Calculated properties

Task: estimate the r²SCAN result for monoclinic AlCuAg (C2/m, No. 12).
Answer: DOS within ~0.2 eV of E_F 0.228 states/eV per atom

Task: estimate the Stillinger-Weber (force field) result for a sheet of MoTe2 (+0.8% uniaxial strain in its plane, at right angles to a shortest lattice vector).
Answer: lowest zone-center optical phonon frequency (negative if imaginary) 116.8 cm^-1

Q: What does GGA-PBEsol give for cubic CsBr (Pm3̄m, No. 221) (cell parameters taken from TlBr)?
A: The bulk modulus B_0 is 51 GPa.
In experiments on unstrained CsBr (phase not stated), the bulk modulus is 15.8 GPa (298 K, adiabatic, from single-crystal elastic constants, ultrasonic).

Q: What does GGA-PBE give for Ga2SbB3N6 (P3m1)?
A: The formation energy from the elements is -0.09 eV per atom.

Task: estimate the r²SCAN result for monoclinic HfSn₂GeAs₄ (Cm, No. 8).
Answer: formation energy from the elements -0.06 eV per atom

Q: What does MACE-MPA-0+D3(BJ) (machine-learned potential) give for antiperovskite SnCa₃O (Pm3̄m, No. 221) ((001)-plane biaxial strain: -0.75%) (remark: without LO-TO splitting)?
A: The top zone-centre optical mode is 299 cm^-1.

Q: What does GGA-PBE give for trigonal Al₃Pt₂ (P3̄m1, No. 164) (at 16 gigapascals)?
A: The DOS within ~0.2 eV of E_F is 0.165 states/eV per atom, the orientationally averaged unscreened plasma frequency is 5.609 eV, the intraband plasma frequency ω_p (E ∥ ab) is 6.122 eV, the c-axis unscreened plasma energy is 4.406 eV, the direction-averaged ρλ is 16.37 10⁻¹⁶ Ω m² and the basal-plane ρλ is 13.72 10⁻¹⁶ Ω m².

Q: What does PET-OMAD-S (machine-learned potential) give for NbAs (I41md) (+2% biaxial strain in the (001) plane)?
A: The lowest zone-center optical phonon frequency (negative if imaginary) is 137.1 cm^-1.

Q: What does PBE+D3(BJ) give for cubic SnLiMg (F4̄3m, No. 216)?
A: The elastic constant C44 is 26.18 GPa, the Poisson's ratio ν_H in the Hill approximation is 0.259, the v_L (polycrystal) is 4.090 km/s, the polycrystalline transverse sound velocity is 2.334 km/s and the Θ_D (elastic) is 277.4 K.

Q: What does GGA-PBE give for half-Heusler HfNiSn (F-43m) (-4.5% uniaxial strain along [111])?
A: The lowest zone-center optical phonon frequency (negative if imaginary) is 169.0 cm^-1.

Task: estimate the HSE result for In2GaAlN4 (Pm).
Answer: calculated E_gap 1.97 eV

Q: What does r²SCAN+D3(BJ) give for WMo2VS8 (Imm2) (-3.6% biaxial strain in the (010) plane)?
A: The mean atomic volume is 16.6 Å³/atom.

Q: What does r²SCAN give for hexagonal MoHfCN (P6̄, No. 174) (at 4 gigapascals)?
A: The mean atomic volume is 11.7 Å³/atom.

Q: What does GGA-PBEsol give for tetragonal Ti₂SnPb₃O₉ (P4/mmm, No. 123)?
A: The lattice parameter a is 3.982 angstrom, the c lattice constant is 11.88 angstrom, the ρ is 8.636 g/cm³ and the avg. NN distance r_NN is 2.125 angstrom.

Task: estimate the revPBE result for rhombohedral Fe₃CrO₆ (R3, No. 146) (remark: doubtful: it includes the strain energy of another functional's geometry).
Answer: formation energy from the elements -1.36 eV per atom

Task: estimate the GGA-PBEsol result for orthorhombic Re₃W (Pmma, No. 51).
Answer: formation energy from the elements 0.22 eV per atom

Q: What does GLLB-SC give for trigonal ScGe₂SbTe₅ (P3m1, No. 156) ((0001)-plane biaxial strain: +2.4%)?
A: The CBM effective mass is 0.50 mₑ.

Task: estimate the GGA-PBEsol result for rhombohedral BiSb (R3m, No. 160).
Answer: lattice parameter a 4.434 angstrom, c lattice constant 11.36 angstrom, ρ 8.520 g/cm³ and avg. NN distance r_NN 3.008 angstrom
When BiSb (R-3m) is measured, the density is 8.392 g/cm³ (284.15 K, specific gravity of Bi-Sb alloy).

Q: What does GGA-PBE give for Sr2TiSnO6 (P4/mmm)?
A: The lattice parameter a is 4.036 angstrom, the c lattice constant is 8.034 angstrom, the ρ is 5.556 g/cm³ and the avg. NN distance r_NN is 2.147 angstrom.

Task: estimate the GGA-PBEsol result for a sheet of SiV2MoO10 (+3% uniaxial strain in its plane, at right angles to a shortest lattice vector).
Answer: calculated lowest direct bandgap 1.906 eV

Task: estimate the GGA-PBEsol result for monoclinic CaCH₂S₃Cl (C2/m, No. 12).
Answer: mean atomic volume 18.8 Å³/atom

Task: estimate the SevenNet-l3i5 (machine-learned potential) result for orthorhombic Ag₂La (Imma, No. 74).
Answer: formation energy from the elements -0.31 eV per atom

Task: estimate the GGA-PBEsol result for wurtzite BeSe.
Answer: G_VRH 52.83 GPa, Hill Young's modulus E_H 129.7 GPa, elastic constant C11 155.4 GPa, elastic constant C12 47.43 GPa and elastic constant C13 31.73 GPa

Task: estimate the PBE+D3 result for tetragonal CuAl (P4/mmm, No. 123) ((001)-plane biaxial strain: +2.25%).
Answer: DOS within ~0.2 eV of E_F 0.312 states/eV per atom and mean Fermi velocity ⟨v_F⟩ 8.986 10⁵ m/s